According to rev-vdW-DF2//r2SCAN+rVV10, the removal of one surface atom as Cu(g) on H-adsorbed Cu(110) (θ = 5.6 H/nm², initially adsorbate-free surface) (lateral cell area of 0.72 nm²) (remark: not checked against measurements; an upper bound) has a removal energy (at the easiest site found, with any ligands taken from the surface) of 3.89 eV.
At the RPBE//r2SCAN+rVV10 level, the removal of one surface atom as GeO(g) on Si0.5Ge0.5(100)-(2×1):Cl surface (one Cl on each dimer atom) with 13.1 O per nm² then adsorbed (lateral cell area of 1.23 nm²) (remark: not checked against measurements; a rebuilt layer, which a real surface needn't reach; an upper bound; one random arrangement of the alloy) shows a removal energy (at the easiest site found, with any ligands taken from the surface) of 3.30 eV.
According to HSE06//r2SCAN+rVV10, the removal of one surface atom as SiH4(g) on bare 2×2-reconstructed Si(111) containing adatoms and rest atoms, following hydrogen adsorption to 10.4 × 10¹⁴ cm⁻² (lateral cell area of 1.53 nm²) (remark: not checked against measurements; a rebuilt layer, which a real surface needn't reach; an upper bound) has a removal energy (at the easiest site found, with any ligands taken from the surface) of 2.42 eV.